DFT results

Rb2AgI3 (P-3m1) by MACE-MPA-0 (machine-learned potential) => lowest optical phonon at the zone centre (negative if imaginary) 15.54 cm⁻¹
YScInN3 (P3m1), +3% biaxial strain in the (0001) plane, other dimensions held by PBE => lowest optical phonon at the zone centre (negative if imaginary) 83.34 cm⁻¹, mean electronic relative permittivity 9.706
TiV₂Si₂C₅ (R3m, rhombohedral) by MACE-MPA-0 (machine-learned potential) => lowest optical phonon at the zone centre (negative if imaginary) 98.25 cm⁻¹
3C-gallium phosphide, -3% isotropic strain within the (001) plane by PBEsol+D3(BJ) => lowest optical phonon at the zone centre (negative if imaginary) 387.7 cm⁻¹
WAlN (P4/nmm) by PET-OMAD-S (machine-learned potential) => lowest optical phonon at the zone centre (negative if imaginary) 86.38 cm⁻¹
HfGeO4 (I41/a), +2.25% uniaxial strain along [110] by PBE => lowest optical phonon at the zone centre (negative if imaginary) 128.8 cm⁻¹
HfTaMoSi₆ (P2, monoclinic) by MACE-MPA-0 (machine-learned potential) => lowest optical phonon at the zone centre (negative if imaginary) 113.4 cm⁻¹
CdGeTi2O6 (R3), on the lattice of MgGeTi2O6 by SevenNet-l3i5 (machine-learned potential) => lowest optical phonon at the zone centre (negative if imaginary) 97.76 cm⁻¹
Mn2OS (P21/m) by SevenNet-l3i5 (machine-learned potential) (remark: doubtful: it relaxed to a cell whose proportions differ from the given one's by over 8%) => lowest optical phonon at the zone centre (negative if imaginary) 103.9 cm⁻¹
GeBi₂Te₄, two-dimensional crystal by PBE => lowest optical phonon at the zone centre (negative if imaginary) 26.37 cm⁻¹
indium monosulfide (InS), two-dimensional crystal, uniaxial strain of +4.5% parallel to the shortest primitive vector, no Poisson relaxation by PET-OMAD-S (machine-learned potential) => lowest optical phonon at the zone centre (negative if imaginary) 29.59 cm⁻¹
MgCd₂Zn₂Te₅ (R3m, rhombohedral) by MACE-MPA-0 (machine-learned potential) => lowest optical phonon at the zone centre (negative if imaginary) 21.41 cm⁻¹
ordered In₀.₅Ga₀.₅As (R3m, rhombohedral), in the InGaSb₂ lattice by PBE => lowest optical phonon at the zone centre (negative if imaginary) 55.52 cm⁻¹
HfZr₂TiO₈ (C222, orthorhombic), ε_[001] = +1.6%, uniaxial by PET-OMat-S (machine-learned potential) => lowest optical phonon at the zone centre (negative if imaginary) 98.45 cm⁻¹
HfNb₃Si₄ (Pmm2, orthorhombic) by PET-OMAD-S (machine-learned potential) => lowest optical phonon at the zone centre (negative if imaginary) 59.96 cm⁻¹
2H-molybdenum ditelluride (P6₃/mmc, hexagonal), under biaxial strain of +2% in the (0001) plane, other dimensions fixed by LDA => lowest optical phonon at the zone centre (negative if imaginary) 23.46 cm⁻¹
SnPb₂Si₃Ge₆ (P31m, trigonal), -0.8% isotropic strain within the (0001) plane by PET-OMat-S (machine-learned potential) => lowest optical phonon at the zone centre (negative if imaginary) 29.54 cm⁻¹
alpha-titanium (P6₃/mmc, hexagonal), ε_[0001] = +0.75%, uniaxial by GFN1-xTB (tight binding) => lowest optical phonon at the zone centre (negative if imaginary) 149.9 cm⁻¹
NbSi4C5 (Imm2) by MACE-MPA-0 (machine-learned potential) => lowest optical phonon at the zone centre (negative if imaginary) 145.9 cm⁻¹
ScInBN3 (P3m1) by PET-MAD-S 1.6 (machine-learned potential) => lowest optical phonon at the zone centre (negative if imaginary) -578.6 cm⁻¹
AlGaNAs (Pmm2) by PBEsol => lowest optical phonon at the zone centre (negative if imaginary) 117.9 cm⁻¹
GaSc5N6 (P-6m2) by PET-OMat-S (machine-learned potential) => lowest optical phonon at the zone centre (negative if imaginary) 123.0 cm⁻¹
rock-salt titanium nitride (Fm3̄m, cubic), under uniaxial strain of +2% in the [001] direction, other dimensions fixed by r²SCAN+D3(BJ)-ATM => lowest optical phonon at the zone centre (negative if imaginary) 471.4 cm⁻¹
ordered Si₀.₅Sn₀.₅ (Cm, monoclinic) by PBE => lowest optical phonon at the zone centre (negative if imaginary) 28.84 cm⁻¹